Task: estimate the r2SCAN+rVV10 result for SrPb2O2I2 in C2/m, No. 12.
Answer: distance from iodine to the closest atom in its first coordination shell 3.239 angstrom and longest I–neighbour distance in the first coordination sphere 3.239 angstrom